Computed values

compound	case	functional	remark	result
O₃/GaSb(110), clean surface	molecularly adsorbed at 0.63 per nm²	r2SCAN+rVV10	at best metastable, as a reacted form is lower in r2SCAN+rVV10; a bond of the surface opens	shortest bond from adsorbate O to surface Ga 1.92 Å; largest change in O-O bond length on adsorption 0.235 Å
OH adsorbed on GaN(0001), with three Cl for every four top Ga atoms	coverage 0.95 per nm², intact	r2SCAN+rVV10	the slab has an unscreened polarization field; at best metastable, as a reacted form is lower in r2SCAN+rVV10	shortest bond from adsorbate O to surface Ga 1.89 Å; shortest hydrogen bond (O-H···Cl, from the adsorbate's H to the acceptor) 2.26 Å; largest change in O-H bond length on adsorption 0.006 Å